{"compound": "Al1 Ga1 Pd1(100) surface", "space_group": "I4mm, no. 107", "system": "6.7-Å-thick slab", "method": "r2SCAN", "surface energy γ [J m⁻²]": 1.16}
{"compound": "Ca2 Ir1 Mg3(10-10) surface", "space_group": "P6₃/mmc, no. 194", "system": "15.3-Å-thick slab", "method": "PET-OMat-S (machine-learned potential)", "surface energy γ [J m⁻²]": 0.56}
{"compound": "Al3 Co2 Pd1 Zr3(10-10) surface", "space_group": "P-62m, no. 189", "system": "12.0-Å-thick slab", "method": "LDA", "remark": "doubtful: it includes the strain energy of another functional's geometry", "surface energy γ [J m⁻²]": 2.36}
{"compound": "potassium dithiomolybdate (K₂MoO₂S₂)", "space_group": "C2/c, no. 15", "system": "(001) surface plane, 4.1-Å-thick slab", "method": "SevenNet-l3i5 (machine-learned potential)", "surface energy γ [J m⁻²]": 0.11}
{"compound": "MnPdGa2", "space_group": "P4/mmm", "system": "(110) surface, 5.9 Å film", "method": "r2SCAN", "remark": "doubtful: it includes the strain energy of another functional's geometry", "surface energy γ [J m⁻²]": 1.08}
{"compound": "Ni4 Sb2 Y1(001) surface", "space_group": "P4₂/mnm, no. 136", "system": "10.0-Å-thick slab", "method": "r2SCAN", "surface energy γ [J m⁻²]": 1.43}
{"compound": "Cu1 La3(100) surface", "space_group": "Imm2, no. 44", "system": "5.4-Å-thick slab", "method": "PET-MAD-S 1.6 (machine-learned potential)", "surface energy γ [J m⁻²]": 0.89}
{"compound": "Br1 H1 In1(001) surface", "space_group": "C2/m, no. 12", "system": "8.9-Å-thick slab", "method": "PBEsol", "surface energy γ [J m⁻²]": 0.10}
{"compound": "Ge3 Ru4 Ti1(100) surface", "space_group": "I4/mmm, no. 139", "system": "4.2-Å-thick slab", "method": "r2SCAN", "surface energy γ [J m⁻²]": 1.75}
{"compound": "Al3 Ir1 Mg2(10-10) surface", "space_group": "P6₃/mmc, no. 194", "system": "4.5-Å-thick slab", "method": "MS-PBEl", "remark": "doubtful: it includes the strain energy of another functional's geometry", "surface energy γ [J m⁻²]": 1.07}
{"compound": "C1 Ge1 Si1(110) surface", "space_group": "I4₁md, no. 109", "system": "4.7-Å-thick slab", "method": "rev-vdW-DF2", "remark": "doubtful: it includes the strain energy of another functional's geometry", "surface energy γ [J m⁻²]": 1.24}
{"compound": "O6 Sb1 Te1 Tl1(11-20) surface", "space_group": "P312, no. 149", "system": "5.3-Å-thick slab", "method": "r2SCAN", "surface energy γ [J m⁻²]": 0.73}